DFT results

With TASK, we obtain for V_O defect in the interface region of a-Al2O3 on a-SiO2 (at a depth of 0.6 Å in amorphous Al2O3 from interface 1, with 1 Al and 1 Si nearest neighbors) (remark: one site in one model; a metastable level in HSE06; a lower structure may be missing; the same calculation in HSE06 missed its lab check) a +2/+1 CTL referenced to the VBM of amorphous Al2O3 of 2.38 eV.

With DFT-HSE06, we obtain for hydrogen interstitial close to the amorphous Al2O3/amorphous InGaZnO4 interface (site in a-Al2O3 at 5.2 Å from interface no. 2, bound to 1 O in the +1 state and to 1 Al in the -1 state) (remark: one site in one model; one charge is only metastable; this method missed its lab check) a +1/-1 CTL referenced to the VBM of amorphous Al2O3 of 3.43 eV and an EC − Et (+1/-1, a-Al2O3) of 2.01 eV.